First-principles data

bare W(110), Cl atom (in Cl3MoO; bonded to Mo, and to W of the surface) of the adsorbed product of the step MoOCl4 → MoOCl3* + Cl*, coverage 0.88 per nm² by r2SCAN ΔSCF on r2SCAN+rVV10 geometries (remark: its lab check passed, but had no case like this; not fully relaxed in its magnetic state; the product may have lower forms) => core-level Cl 2p3/2 binding energy (from the Fermi level, calibrated to one measured line) 198.68 eV
bare Ir(111), Cl atom (bonded to Mo, and to Ir of the surface; Cl-Mo 2.57 Å, Cl-surface Ir 2.39 Å; one of 2 alike) of intact adsorbed MoCl5, coverage 0.98 per nm² by r2SCAN ΔSCF on r2SCAN+rVV10 geometries (remark: its lab check passed, but had no case like this; may be in another magnetic state) => core-level Cl 2p3/2 binding energy (from the Fermi level, calibrated to one measured line) 197.71 eV
hydroxylated α-Al2O3(0001) surface with 15.3 bridging OH groups per nm², Cl atom (bonded to Zn; accepting an H bond from O; one of 2 alike) of intact adsorbed ZnCl2, areal coverage of 0.73 per square nanometer by r2SCAN ΔSCF on r2SCAN+rVV10 geometries (remark: its lab check passed, but had no case like this) => core-level Cl 2p3/2 binding energy (from the vacuum level of the adsorbate-free surface, calibrated to one measured line) 202.47 eV
bare RuAl(110), Cl atom (in Cl3OW; bonded to W, and to Ru of the surface) of reacted WOCl4 (split into Cl3OW (on Al and Ru) and Cl (on Al and Ru)), coverage 1.00 per nm² by r2SCAN ΔSCF on r2SCAN+rVV10 geometries (remark: its lab check passed, but had no case like this; other products may be lower) => core-level Cl 2p3/2 binding energy (from the Fermi level, calibrated to one measured line) 199.11 eV
(111)-oriented CoSi2 with a bare surface ending in the atomic planes Si, Co, Si, Cl atom (in Cl5Si2; bonded to Si; one of 5 alike) of reacted Si2Cl6 (split into Cl5Si2 (on Co) and Cl (on Co and Si)), areal coverage of 0.91 per square nanometer by RPBE ΔSCF on r2SCAN+rVV10 geometries (remark: its lab check passed, but had no case like this; other products may be lower; a charge-transfer final state, so the main line may lie higher) => core-level Cl 2p3/2 binding energy (from the Fermi level, calibrated to one measured line) 199.12 eV
Mo(110), with half a layer of O in threefold hollows (2×1), Cl atom (bonded to 3 Mo of the surface; one of 2 alike) of reacted TiCl4 (split into Cl2Ti (on Mo and O) and 2 × Cl (on Mo)), coverage 0.89 per nm² by r2SCAN ΔSCF on r2SCAN+rVV10 geometries (remark: its lab check passed, but had no case like this; other products may be lower) => core-level Cl 2p3/2 binding energy (from the Fermi level, calibrated to one measured line) 198.90 eV
Rh(111) (clean surface), Cl atom (in Cl3Si; bonded to Si) of reacted SiCl4 (split into Cl3Si (on Rh) and Cl (on Rh)), areal coverage of 1.01 per square nanometer by r2SCAN ΔSCF on r2SCAN+rVV10 geometries (remark: its lab check passed, but had no case like this; other products may be lower) => core-level Cl 2p3/2 binding energy (from the Fermi level, calibrated to one measured line) 199.14 eV
Si(100)-(2×1) slab with one OH at the same end of every dimer in a row and one H at the opposite end, Cl atom (bonded to Si of the surface) of reacted SiHCl3 (split into Cl2H2OSi (with OH from the slab, with no bond to the surface) and Cl (on Si)), areal coverage of 0.85 per square nanometer by r2SCAN ΔSCF on r2SCAN+rVV10 geometries (remark: its lab check passed, but had no case like this; other products may be lower) => core-level Cl 2p3/2 binding energy (from the vacuum level of the adsorbate-free surface, calibrated to one measured line) 203.58 eV